{"formula": "Ag3 Au1 Sn2 Te8 Ti2", "sg": "C2", "xc": "PET-MAD-S 1.6 (machine-learned potential)", "formation energy per atom [eV atom⁻¹]": -0.3}
{"formula": "Ba1 F4 H2 O2 Te1", "sg": "Pmn21", "xc": "DFT (PBEsol)", "formation energy per atom [eV atom⁻¹]": -2.2}
{"formula": "Mg1 Pb2 S3", "sg": "P-3m1", "xc": "MS1", "remark": "doubtful: it includes the strain energy of another functional's geometry", "formation energy per atom [eV atom⁻¹]": -0.8}
{"formula": "Al2 Ga5 N5 P2", "sg": "Cm", "xc": "PET-MAD-S 1.6 (machine-learned potential)", "formation energy per atom [eV atom⁻¹]": -0.6}